[r²SCAN+rVV10] cubic GaAs (100)/cubic perovskite KTaO3 (100) interface, lattice match 2: work of separation W_sep = 0.777 J m-2, closest atomic contact across the interface = 1.92 Å, interface dipole potential step ΔV = 2.97 eV
[r²SCAN+rVV10] cubic HfN (100)/hexagonal WSe2 (0001) interface: closest atomic contact across the interface = 2.95 Å, interface dipole potential step ΔV = -1.85 eV